Computed values

According to rev-vdW-DF2, the TS geometry for migration of atomic sulfur into the TaSi$_2$(10$\bar{1}$2) surface terminated by Si (S areal density 1.0 nm⁻², path endpoints: lowest-energy sites on the surface and up to 2.15 Å below it) has a vibrational wavenumber of S in the frozen host (lower of two modes normal to the path) of 247 cm-1 and a S vibrational frequency (higher of two transverse modes, frozen lattice) of 429 cm-1.

According to r²SCAN, an added sulfur atom in amorphous Ti$_{35}$Al$_{15}$N$_{50}$ (in one cell, at the most stable site, with nearby atoms Al 2.33, Ti 2.46, Ti 2.50, Ti 2.55, Ti 2.57, Ti 2.69 Å away) (remark: a most stable site has a host atom moved to another place, and a lower one may have been missed; a learned potential made the glass) has a vibration frequency of the softest of the three sulfur modes in a static host of 265 cm-1, a rigid-host ν$_{vib}$(S) for the middle of the three modes of 323 cm-1 and a highest of the three normal-mode frequencies of sulfur in a rigid host of 328 cm-1.